Calculated properties

Crystal & Space group & Case & Functional & Result \\
\hline
W$_{5}$V$_{4}$ & C2/m & (001)-oriented surface, 6.5 Å thick layer & hybrid DFT (HSE06) & density of states within about 0.2 eV of the Fermi level 0.650 states/eV per atom \\
full-Heusler Co$_{2}$FeGe & - & Rh dopant on a Co site, on 1 of 16 sublattice sites & rev-vdW-DF2 & density of states within about 0.4 eV of the Fermi level 1.196 states/eV per atom; spin polarisation near the Fermi level -67.37 %; net spin moment of the cell 42.79 μB; largest spin moment on one atom 2.785 μB \\
Sr3Pd2Ge4 & C2/m & (110) surface, 7.8 Å film & HISS & work function 3.40 eV \\
α-Po & - & (311)-oriented surface, 11.9 Å thick layer & r²SCAN+SOC & work function 4.40 eV \\
Mo$_{5}$Ge$_{3}$C & P6$_{3}$/mcm & - & DFT (PBEsol) & density of states within about 0.4 eV of the Fermi level 0.725 states/eV per atom \\
Ru$_{5}$WSc$_{4}$ & P4/mmm & - & DFT (PBEsol) & formation energy -0.43 eV/atom \\
Sc$_{5}$Si$_{3}$ & P6$_{3}$/mcm & Bi dopant on a Sc site (15-fold site), on 1 of 20 sublattice sites & hybrid DFT (HSE06) & density of states within about 0.4 eV of the Fermi level 0.447 states/eV per atom \\
body-centered tetragonal In & - & Au at a substitutional site, on 1 of 32 sublattice sites & DFT (r2SCAN) & density of states within about 0.4 eV of the Fermi level 0.416 states/eV per atom \\